Q: What does r2SCAN+rVV10 give for the reaction As (adatom) + P (top layer) → As (top layer) + P (adatom) (an adatom's exchange into the top layer) on bare GaP(110) surface (periodic surface cell, 1.25 nm²) (remark: not checked against measurements; a lower path may exist)?
A: The forward reaction barrier, E_a,fwd is 1.15 eV and the reverse barrier height E_b,rev is 0.71 eV.

Task: estimate the HSE06-D3(BJ)//r2SCAN+rVV10 result for the reaction Si-H* + HfI4 → Si-HfI3* + HI on Si(100)-(2×1), with one H on each dimer atom (1.18 nm² cell) (remark: r2SCAN+rVV10 missed its lab check on barriers).
Answer: E_a from the adsorbed state 1.49 eV and TS energy relative to separated reactants 0.65 eV

Q: What does r2SCAN+rVV10 give for the etch step (*O)3SiF + ClF3(g) → (*O)2SiF2 + *OClF2 (ClF3 breaking the Si-O back bond) on OH-terminated amorphous SiO2 (4.1 OH nm⁻²) (Si site with initial bond lengths Si-F 1.59 Å and Si-O 1.60, 1.61, 1.63 Å, breaking the 1.63 Å bond, 1.45 nm² cell) (remark: this method missed its lab check on barriers; a lower path may exist; one patch of a glass that a learned potential made; one site of one small amorphous model; the reference surface relaxed to a lower form; the surface is metastable, as it has a lower form)?
A: The energy barrier from the adsorbed reactants to the transition state is 0.84 eV, the barrier height relative to the separated reactants is 0.07 eV, the back-reaction barrier is 1.41 eV and the largest energy rise from any state to a later one on the reaction profile (overall barrier) is 0.84 eV.

Q: What does r2SCAN+rVV10 give for the reaction S-H* + HfCl4 → S-HfCl3* + HCl (first ligand exchange) on zinc-blende ZnS(110), with one H2S for each top Zn, a third of them split into SH and H (periodic surface cell, 1.22 nm²) (remark: this method missed its lab check on barriers)?
A: The activation barrier from the adsorbed state is 0.74 eV, the transition state energy with respect to the isolated reactants is -0.33 eV, the ΔE‡_rev (adsorbed products) is 0.02 eV and the overall kinetic barrier for reaction and desorption (largest cumulative climb between any state and a later one) is 0.99 eV.

Q: What does HSE06-D3(BJ)//r2SCAN+rVV10 give for the reaction AsH2C(CH3)3(g) → AsHC(CH3)3* + H* (dissociative adsorption) at the two atoms of one dimer (bare Ge and bare Ge) on clean Ge(001) 2×1 (periodic surface cell, 2.56 nm²) (remark: r2SCAN+rVV10 missed its lab check on barriers)?
A: The activation barrier from the adsorbed state is 0.81 eV, the transition state energy with respect to the isolated reactants is -0.68 eV and the reverse barrier height E_b,rev is 1.36 eV.

Task: estimate the r2SCAN+rVV10 result for the etch step CHF3(g) → CHF2 (on 1 S) + F (on 2 Mo) (CHF3 breaking its C-F bond) on monolayer MoS2, with one top S in 16 missing (1.40 nm^2 surface supercell) (remark: not checked against measurements).
Answer: intrinsic activation energy (relative to the adsorbed reactant) 1.54 eV, TS energy relative to separated reactants 1.30 eV, barrier for the reverse step, starting from an intermediate 0.57 eV and effective activation energy E_a,eff (largest uphill climb from any state to a later one) 1.54 eV

Q: What does optB88-vdW//r2SCAN+rVV10 give for the reaction O-[C4H12NSi]* + Hf(MeCp)2Me2 → O-Hf(MeCp)2Me* + [C4H12NSi]Me (Hf(MeCp)2Me2 = dimethylbis(methylcyclopentadienyl)hafnium) at a full inhibitor layer of bis(dimethylamino)dimethylsilane (bound by SiMe2(NMe2)2 + H* → SiC4H12N* + C2H7N; 1.7 per nm²) on amorphous HfO2 with 6.7 OH per nm² (1.19 nm² cell) (remark: not checked against measurements; crowded by its periodic images; from a constrained structure, not a true saddle; one patch of a glass that a learned potential made; other bonds change too)?
A: The E_a from the adsorbed state is 3.79 eV.

Q: What does ωB97M-V//r2SCAN+rVV10 give for the reaction N-Si(SiCl3)Cl2* + H → N-Si(SiCl3)Cl* + HCl (ligand's removal by a hydrogen atom; following N-H* + Si2Cl6 → N-Si(SiCl3)Cl2* + HCl; the grafted Si is bonded to one NH of the surface; SiCl3 = trichlorosilyl) on β-Si3N4(0001) with 6.0 NH2 and 6.0 NH per nm² (1.50 nm² cell) (remark: not checked against measurements)?
A: The activation barrier from the adsorbed state is 0.76 eV, the transition state energy with respect to the isolated reactants is 0.81 eV, the ΔE‡_rev (adsorbed products) is 0.74 eV and the overall kinetic barrier for reaction and desorption (largest cumulative climb between any state and a later one) is 0.81 eV.